Within PBEsol+U, Ba₂UCoO₆ in Fm-3m is found to have a total magnetic moment per atom of 0.30 Bohr magnetons per atom.
V₂Fe₂PtNi₃ in I4mm was studied in DFT-r2SCAN, where its total magnetic moment per atom equals 0.88 Bohr magnetons per atom.
Within r2SCAN+rVV10, VPtTe₄ in P2/m is found to have a total magnetic moment per atom of 0.29 Bohr magnetons per atom.
Within DFT (LDA), CaWMnP₂ in I-4m2 ([100] axis strained uniaxially by +2%) is found to have a total magnetic moment per atom of 0.42 Bohr magnetons per atom.